Calculated properties

bare amorphous HfO2, reaction O-[C3H9Si]* + Hf(NMe2)4 → O-Hf(NMe2)3* + [C3H9Si]NMe2 (Hf(NMe2)4 = tetrakis(dimethylamido)hafnium) at a full inhibitor layer of (dimethylamino)trimethylsilane (bound by SiMe3(NMe2) → SiC3H9* + C2H6N*; 0.8 per nm²), 1.19 nm² cell
functional: r2SCAN+rVV10
remark: not checked against measurements; one patch of a glass that a learned potential made
transition-state energy relative to the separated reactants: -0.72 eV
activation barrier from the adsorbed state: 1.36 eV
reaction energy from the separated reactants to the adsorbed products: -2.14 eV
reaction energy from the separated reactants to the separated products: -1.21 eV

clean W(110) surface, reaction [C4H9S]* + Al(iBu)3 → iBu* + [C4H9S]Al(iBu)2 (Al(iBu)3 = triisobutylaluminium) at a full inhibitor layer of butanethiol (bound by BuSH → C4H9S* + ½ H2; 6.1 per nm²), 1.48 nm² of surface per supercell
functional: optB88-vdW//r2SCAN+rVV10
remark: not checked against measurements; an inhibitor lifts off the surface, over an unknown barrier; from a constrained structure, not a true saddle
transition-state energy relative to the separated reactants: 4.93 eV
activation barrier from the adsorbed state: 5.70 eV